* Rh(cod)Cp adsorbed on Rh(111) precovered with 5.1 O per nm², 1.57 nm² cell, cod: 1,5-cyclooctadiene: rev-vdW-DF2 shortest bond from adsorbate C to surface Rh 2.23 Å, longest Rh-C bond length within the adsorbate 2.39 Å, longest C-C bond length within the adsorbate 1.54 Å